SnMnNi2O6 [R3, no. 146] / r2SCAN+U and HSE06 / centre of the most intense infrared absorption band 491 cm^-1 / maximum IR mode intensity 2038 km/mol / total integrated IR intensity 7876 km/mol / highest infrared-active longitudinal optical mode frequency 709 cm^-1
Ba3Sn2O7 [Cmmm] / r2SCAN+rVV10 and r2SCAN / centre of the most intense infrared absorption band 232 cm^-1 / maximum IR mode intensity 1298 km/mol / total integrated IR intensity 8819 km/mol / highest infrared-active longitudinal optical mode frequency 768 cm^-1
Ba2GeSi3O10 [P21] / r²SCAN / centre of the most intense infrared absorption band 936 cm^-1 / maximum IR mode intensity 1249 km/mol / total integrated IR intensity 10244 km/mol / highest infrared-active longitudinal optical mode frequency 1144 cm^-1
Ca5GeSe6 [C2/m, no. 12] / r2SCAN+rVV10 and r2SCAN / centre of the most intense infrared absorption band 196 cm^-1 / maximum IR mode intensity 802 km/mol / total integrated IR intensity 4236 km/mol / highest infrared-active longitudinal optical mode frequency 265 cm^-1